First-principles data

With r²SCAN+D3(BJ), we obtain for MgSn2O3 [C2/m, #12] (-3% equibiaxial strain in (001)) a hole mass (harmonic mean over directions) of 0.823 m_e, an energy relative to the unstrained cell of 17.59 meV/atom and a mean in-plane stress, positive in tension of -5.792 GPa.